Computed values

formula; space group; system; theory; remark; total spin magnetic moment of the cell [μB]; maximum spin magnetic moment on a single atom [μB]
Ba₂BiNbO₆ (barium bismuth niobium oxide); R3; neutral interstitial Nb, 30-atom simulation cell; SCAN+rVV10; doubtful; 0.125; 0.047